Sc4RuIr3 (Im-3m) by DFT (r2SCAN) => bulk modulus B0 175 GPa
DySc2Ta3N6 (11-20) surface (P63/mcm) by DFT (r2SCAN) => surface formation energy 2.26 J m-2
Li2Ge2S5 (Pmm2) by DD-r²SCANH with spin-orbit coupling => calculated VBM–CBM gap 2.84 eV
HfB12 (Fm-3m) by DFT (r2SCAN) => DOS(EF) 0.095 per eV per atom
MgGa2Se4 (R-3m), wavelength: 850, thickness: 1000, diameter: 20, bias: 1, gap: HSE06, bands: hse06 by AMSET (on HSE06's bands) => μe in the photodiode 364.9 cm² V⁻¹ s⁻¹, mobility μp of holes in the photodiode material 22.5 cm² V⁻¹ s⁻¹
layered perovskite La2Ti2O7 (P21) by r²SCANh => static relative permittivity 57.5; vs experimental value: static permittivity = 50 (ceramic)
SrRh2B2 (Fddd) by DFT (r2SCAN) => ρ 6.94 g/cm^3, energy above the lowest-energy combination of other phases -38 meV/atom, E_coh 5.66 eV/atom, DOS(EF) 0.18 per eV per atom
HgAs4 (P41212) by hybrid DFT (HSE06) => calculated direct band gap 0.39 eV
CdBeTe2 (I-42d) by hybrid DFT (HSE06) => calculated direct band gap 2.73 eV
Na3Li2SbO5 (C2/m) by DFT (r2SCAN) => electron density-of-states effective mass 0.43 mₑ, density of states effective mass of holes mdh 16.16 mₑ, smallest vertical gap to the next band up among states near the conduction band edge 2.36 eV, effective electron mass mn* in the direction of lowest mass 0.40 mₑ, heaviest principal electron mass 0.48 mₑ, energy of the lowest opposite-spin conduction state above the conduction band minimum 0.00 eV
LiFeF4 (P21/c) by r²SCAN+U, with HSE06's ε∞ => static relative permittivity 8.7
BaY2(O2)F6 (1 1 0) surface (C2/m) by r²SCAN+rVV10 => ionization energy 5.48 eV
SrBeSiO(BO3)2 (R3) by hybrid DFT (HSE06) => calculated VBM–CBM gap 5.20 eV
Hf3TaV3C3Cl8 (P3m1) by DFT (r2SCAN) => formation energy -1.48 eV/atom
MgPtTeO6 (01-11) surface (P321) by DFT (r2SCAN) (remark: may be polar) => surface formation energy 1.49 J m-2
CdS (F-43m), temperature: 300, grain: 50 by Boltzmann equation in PET-MAD, on a structure that the potential relaxed and DFT didn't => orientationally averaged lattice thermal conductivity κ_lat with grain-boundary scattering (d = 50 nm, T = 300 K, ML potential, BTE) 4.48 W m⁻¹ K⁻¹
Cs2Au3Br (01-13) surface (P-3m1) by r²SCAN+rVV10 => surface formation energy 0.45 J m-2
Chevrel-phase KMo6S8 by DFT (r2SCAN) => calculated VBM–CBM gap 0.00 eV; vs experimental value: band gap = 0 eV (Chevrel, a metal, no gap)
Cs6NiAs2 (Cmcm) by DFT (r2SCAN) => formation energy -0.29 eV/atom
Zn2W3O8 (R3m) by r²SCAN+U => ρ 8.98 g/cm^3
Na2LaTcO6 (P21) by DFT (r2SCAN) => net magnetic moment μ 0.00 Bohr magnetons per atom
PbLuCuSe2S (Pnma) by hybrid DFT (HSE06) => formation energy -1.16 eV/atom
ordered Cs0.875Na0.125Pb (Pa-3) by r²SCAN+rVV10 => ρ 5.60 g/cm^3, energy above the lowest-energy combination of other phases 8 meV/atom, E_coh 2.35 eV/atom
BaRu2H6 (P41212) by hybrid DFT (HSE06) => calculated VBM–CBM gap 1.89 eV
CuTeSeI (P21/c), temperature: 600, bands: hse06, carriers: holes, doping: 19 by AMSET without the carriers' screening of phonons (r²SCAN's bands fitted to HSE06's, with spin-orbit coupling) => hole mobility at 600 K (AMSET) 3 cm² V⁻¹ s⁻¹, hole mobility μh at 600 K along the second-highest-mobility axis (AMSET) 4 cm² V⁻¹ s⁻¹, relative contribution of polar optical phonons to hole scattering in the pure crystal at 600 K 92 %, inverse hole lifetime due to polar phonons in the impurity-free crystal at 600 K 229.8 per ps, hole drift mobility μ computed using AMSET at a carrier density of 10¹⁹ cm⁻³ and 600 K 3 cm² V⁻¹ s⁻¹, AMSET-predicted p-type electrical conductivity at a carrier density of 10¹⁹ cm⁻³ and T = 600 K 5 S/cm
CuZnS2 (R3m) by DFT (r2SCAN) => reflectance contrast between polarisations at 633 nm 29 points, average interband ε2 from 800 to 2500 nm 9.5, volume-normalized absorption cross-section of a small spherical particle in water, averaged over λ = 700–1350 nm 40.0 μm² per μm³, volume-normalized absorption cross-section of a small spherical particle in water, averaged over λ = 400–700 nm 8.6 μm² per μm³
ordered Ga0.5Al0.5F2 (1 0 0) surface (Cc) by DFT (r2SCAN) => ionization energy 4.21 eV
CdSb2I2 (R-3m), temperature: 900, bands: hse06, carriers: electrons, doping: 19 by AMSET without the carriers' screening of phonons (r²SCAN's bands fitted to HSE06's, with spin-orbit coupling) => μn at 900 K from AMSET 15 cm² V⁻¹ s⁻¹, AMSET-calculated n-type mobility at 900 K along the axis with the second-highest mobility 20 cm² V⁻¹ s⁻¹, fraction of electron scattering due to polar phonons in the pure crystal at 900 K 85 %, Fröhlich scattering rate for electrons in the pristine material at 900 K 201.1 per ps, electron mobility at n = 10¹⁹ cm⁻³ and 900 K (AMSET) 13 cm² V⁻¹ s⁻¹, electrical conductivity at an electron concentration of 10¹⁹ cm⁻³ and 900 K (AMSET) 22 S/cm
Mo3As2Te2 (R3m) by r²SCAN+rVV10 => ρ 8.17 g/cm^3, energy above the lowest-energy combination of other phases 40 meV/atom, E_coh 4.42 eV/atom, DOS(EF) 0.45 per eV per atom
Y4InS3 (Pm-3m) by DFT (r2SCAN) => bulk modulus B0 79 GPa
hexagonal GaTe, carriers: electrons by PBEsol, with the gap widened to HSE06's => high-frequency dielectric constant with the band gap corrected to the HSE06 value 8.5, total (electronic + ionic) dielectric constant with the gap shifted to that of HSE06 10.3
La3Zn2N3 (I4/mmm) by DFT (r2SCAN) => average interband ε2 from 800 to 2500 nm 11.8, volume-normalized absorption cross-section of a small spherical particle in water, averaged over λ = 700–1350 nm 8.9 μm² per μm³, volume-normalized absorption cross-section of a small spherical particle in water, averaged over λ = 400–700 nm 22.3 μm² per μm³